Computed values

1. Si(111) bearing one H per top Si atom, following adsorption of 5.2 HF per nm², removal of one surface atom as SiF3(g), 1.15 nm² surface cell: HSE06//r²SCAN+rVV10 (remark: not checked against measurements; a rebuilt layer, which a real surface needn't reach; an upper bound) removal energy (at the easiest site found, with any ligands taken from the surface) 2.81 eV
2. Rh(EtCp)(cod) adsorbed on Rh(211) precovered with 7.9 O per nm², 1.78 nm² cell, cod: 1,5-cyclooctadiene: optB88-vdW//rev-vdW-DF2 (remark: the same calculation in rev-vdW-DF2 missed its lab check on clean surfaces) adsorption energy (negative if bound) -1.83 eV
3. near-interface Ga vacancy, Si3N4 on the polar faces of Al0.25Ga0.75N, site 3.2 Å inside Al0.25Ga0.75N from interface 1, where the metal face (0001) of Al0.25Ga0.75N meets Si3N4, with 4 N nearest neighbours: HISS (remark: one site in one model; a metastable level in HSE06; the defect moves or rebonds away from this site; includes a wider rearrangement of the stack; the same calculation in HSE06 missed its lab check) transition level above valence band of Al0.25Ga0.75N (+3/+2) 1.60 eV
4. Cu (No. 225), substitutional-interstitial Mn-O pair (Mn on the Cu site), cell with 108 lattice sites, defect–defect distance 3.05 Å, 3 bridging host atoms, O 6-fold coordinated to Cu: r²SCAN (remark: not checked against measurements) binding energy (positive if they attract) -0.002 eV